Task: estimate the EAM (force field) result for L12 NiPt$_{3}$.
Answer: average volume per atom 14 Å³/atom

Task: estimate the rSCAN result for ordered In$_{0.75}$Ga$_{0.25}$ (Pm$\bar{3}$m, cubic).
Answer: calculated energy gap 0.0 eV